DFT results

Q: What does DFT (r2SCAN) give for a neutral platinum vacancy (V_Pt) in SrPtH4 (Immm, #71) (36 atoms per supercell)?
A: The mean outward shift of the defect site's first shell of neighbours is -0.549 Å and the largest shift of a host atom is 0.751 Å.

Task: estimate the DFT (r2SCAN) result for a neutral Ba vacancy in Ba2Au4In3Sb (P-4m2) (30-atom cell).
Answer: mean outward shift of the defect site's first shell of neighbours -0.019 Å and largest shift of a host atom 0.258 Å

Task: estimate the DFT (r2SCAN) result for a neutral gold vacancy (V_Au) (next to 3 Al, 3 Au and 3 Ga) in Au3GaAl2 (P21/m, #11) (24 atoms per supercell).
Answer: mean outward shift of the defect site's first shell of neighbours -0.085 Å and largest shift of a host atom 0.232 Å

Q: What does DFT (PBEsol) give for a neutral Fe vacancy (site 1 of 2) in YV4Fe8 (I4/mmm) (26-atom cell) (remark: doubtful)?
A: The mean outward shift of the defect site's first shell of neighbours is -0.061 Å and the largest shift of a host atom is 0.075 Å.